First-principles data

At the one-shot HSE06 on r²SCAN+rVV10 orbitals and geometries level, a free-standing (100) slab of polar orthorhombic (Pca21) HfO2 with 6 cation layers (polar axis c, 1×2 cell, bare, doped with 1 La for Hf and 1 interstitial H per 51 Å² cell, dopants in the outermost cation layer) (remark: not checked against measurements; the doped film is only metastable) shows a ΔE_sol (host + hexagonal La2O3 + H2O → doped host + monoclinic HfO2) of -2.015 eV per La.